DFT results

Task: estimate the DFT-HSE06 result for the (001) facet of MgCdGe2P4 (No. 82) (outermost layer half a plane of CdGe, subsurface 2 P, from the bulk band edges).
Answer: E_vac − E_CBM 2.9 eV

Task: estimate the DFT-HSE06 result for the (11-1) facet of NbS4 (No. 15) (outermost layer 3 S, subsurface S, from the bulk band edges).
Answer: E_vac − E_CBM 3.5 eV

Task: estimate the DFT-HSE06 result for the (100) facet of Ba4In2Te2S5 (No. 127) (outermost layer Te, subsurface BaS2, from the bulk band edges).
Answer: E_vac − E_CBM 2.5 eV

Task: estimate the DFT-HSE06 result for the (110) facet of Ba2RuH6 (No. 225) (outermost layer 2 H, subsurface Ba2RuH2, from the bulk band edges).
Answer: E_vac − E_CBM 1.3 eV

Task: estimate the DFT-HSE06 result for the (10-17) surface of GeAs2Se4 (R-3m) (ending in Se over GeAs2Se2, from the bulk band edges).
Answer: E_vac − E_CBM 4.1 eV

Q: What does DFT-r2SCAN give for the (10-10) facet of RbCd(CO3)F (No. 187) (outermost layer Rb, subsurface 2 O, from the bulk band edges)?
A: The E_vac − E_CBM is 1.4 eV.

Task: estimate the DFT-HSE06 result for the (001) facet of Bi2O2Te (No. 139) (outermost layer half a plane of Te, subsurface Bi, from the bulk band edges).
Answer: E_vac − E_CBM 4.7 eV

Task: estimate the r2SCAN+rVV10 result for the (110) facet of AgGaTeS (No. 24) (outermost layer AgGaTe2, subsurface S, from the bulk band edges).
Answer: E_vac − E_CBM 4.4 eV

Q: What does DFT-HSE06 give for the (110) facet of orthorhombic Ru2Ge3 (outermost layer Ge, subsurface Ge and 2 Ru, from the bulk band edges)?
A: The E_vac − E_CBM is 3.5 eV.

Q: What does r2SCAN+rVV10 give for the (110) facet of ordered Mg0.75Cd0.25Se (No. 215) (outermost layer MgCdSe2, subsurface Mg2Se2, from the bulk band edges)?
A: The E_vac − E_CBM is 4.0 eV.

Task: estimate the DFT-r2SCAN result for the (101) facet of Ba3Sc2O6 (No. 139) (outermost layer ScO, subsurface O, from the bulk band edges).
Answer: E_vac − E_CBM 1.8 eV

Q: What does DFT-HSE06 give for the (110) facet of ZnMo2O4 (No. 227) (outermost layer half a plane of MoO2, subsurface ZnMoO2, MoO2 and ZnMoO2, from the bulk band edges)?
A: The E_vac − E_CBM is 2.1 eV.

Task: estimate the DFT-HSE06 result for the (110) surface of Ca2Rh3O8 (C2/m) (ending in O over O and Ca, from the bulk band edges).
Answer: E_vac − E_CBM 4.5 eV

Task: estimate the DFT-HSE06 result for the (001) surface of WOF3 (P212121) (ending in half a plane of F over W, from the bulk band edges).
Answer: E_vac − E_CBM 6.2 eV

Q: What does DFT-r2SCAN give for the (10-14) surface of LiNO3 (R-3c) (ending in O over LiNO, from the bulk band edges)?
A: The E_vac − E_CBM is 4.0 eV.

Q: What does DFT-HSE06 give for the (11-20) facet of C2H5CuINS (No. 159) (outermost layer Cu, subsurface Cu and I, from the bulk band edges)?
A: The E_vac − E_CBM is 3.4 eV.